Calculated properties

- In₅NAs₄ (R3m): r2SCAN meta-GGA formation energy -0.18 eV/atom
- Zn₂CdO₃ (P31m): DFT (PBEsol) formation energy -1.29 eV/atom
- TaIrGa5 (P4/mmm): PET-OMat-S (machine-learned potential) shear modulus (Hill average) 35.69 GPa, Young's modulus (Hill average) 97.77 GPa, elastic constant C11 176.2 GPa, elastic constant C12 93.95 GPa, elastic constant C13 96.62 GPa, elastic constant C33 202.6 GPa
- Mo₅Ta (Cmmm), at 10 GPa: rVV10 density of states within about 0.2 eV of the Fermi level 0.497 states/eV per atom
- SnSbTe₃ (P2₁/m), on the lattice of GeSbTe3: HSE12+SOC calculated band gap 0.00 eV
- TiCu₂Cl₆ (R3): HSE06+D3(BJ) (remark: doubtful) electron effective mass 3.20 m_e
- In3Ga3Al2As8 (R3m): HISS+SOC calculated smallest direct gap 0.997 eV
- iridium diarsenide (P2₁/c), on the lattice of CoAs2: HSE06 hybrid DFT calculated smallest direct gap 1.787 eV